DFT results

Y$_3$AuIn$_5$ (P-62m)
functional: DFT-PBEsol
minimum optical phonon frequency ω$_{min}$ at the Γ point (imaginary modes negative): 61.25 1/cm

Au (Cmcm)
functional: PBEsol+SOC
polycrystalline shear wave velocity: 1.250 km/s
θ$_D$ from the mean sound velocity: 164.6 K
measured: Au (Fm-3m): transverse speed of sound 1200 m/s (293 K, hard-drawn), Debye temperature 170 K (approximate)

HfCu$_4$Cd (F-43m)
functional: DFT (r2SCAN)
electronic DOS in a window of about ±0.2 eV centered on the Fermi energy: 0.144 states/eV per atom
Hill-averaged shear modulus G$_H$: 73.81 GPa
Young's modulus (Voigt–Reuss–Hill average): 189.8 GPa
second-order elastic constant C$_{11}$: 229.2 GPa
second-order elastic constant C$_{12}$: 107.0 GPa
second-order elastic constant C$_{44}$: 83.72 GPa

Fe3CoNi8 (Cmmm), +1.5% biaxial strain in the (001) plane, other dimensions held
functional: mBEEF
electronic DOS in a window of about ±0.4 eV centered on the Fermi energy: 0.536 states/eV per atom
near-E$_F$ spin polarization: -47.26 %
maximum site-projected spin moment: 3.138 Bohr magnetons

U$_2$Co$_3$Si (P6$_3$/mmc), (0001) biaxial strain, ε = +1.2%
functional: DFT-PBEsol
strain perpendicular to the (0001) plane: -0.885 %

Ge1 N4 Si1 Zr1 (Imma, no. 74), (001) in-plane biaxial strain of -0.5%
functional: DFT-PBEsol
mean atomic volume: 11 Å³ per atom

C$_6$H$_{22}$Br$_4$N$_2$Sn (P-1), at a pressure of 1 GPa
functional: PET-MAD-S 1.6+D3(BJ) (machine-learned potential)
remark: without LO-TO splitting
highest Γ-point phonon frequency: 3191 1/cm

Hg$_3$Zn$_3$SSe$_5$ (P3m1)
functional: PET-MAD-S 1.6 (machine-learned potential)
second-order elastic constant C$_{44}$: 16.64 GPa
Poisson's ratio (Hill): 0.338
aggregate compressional wave velocity V$_P$: 3.465 km/s
polycrystalline shear wave velocity: 1.714 km/s
θ$_D$ from the mean sound velocity: 194.5 K

CSe$_2$ (P4$_2$/mnm), at a pressure of 2 GPa
functional: HISS
calculated minimum direct band gap: 2.785 eV

Ru$_6$CoCu (Pm-3)
functional: DFT (LDA)
remark: doubtful
magnetic moment: 0.2 Bohr magnetons per atom

Zr$_2$ScRh$_3$ (Immm)
functional: DFT (r2SCAN)
a-axis length: 3.250 Å
b: 4.388 Å
cell length c: 14.82 Å
calculated density: 8.427 g cm⁻³
nearest-neighbor distance averaged over all atoms: 2.703 Å

Pd7Sn3 (C2/m), +3% biaxial strain in the (001) plane
functional: PET-OMat-S (machine-learned potential)
total energy per atom referenced to zero strain: 13.51 meV atom⁻¹
mean in-plane stress σ$_∥$ (positive = tensile): 4.252 GPa

Ag$_6$BiPO$_8$ (R3)
functional: DFT (LDA)
remark: doubtful: it includes the strain energy of another functional's geometry
ΔH$_f$: -0.8 eV per atom

NaAgF$_2$ (Pmma)
functional: DFT-PBEsol
calculated minimum direct band gap: 0.549 eV

PbHg2Te3 (P-3m1)
functional: TM
electronic DOS in a window of about ±0.2 eV centered on the Fermi energy: 0.310 states/eV per atom

Ti$_5$W$_3$CN$_3$ (Imm2)
functional: DFT (r2SCAN)
mean atomic volume: 12 Å³ per atom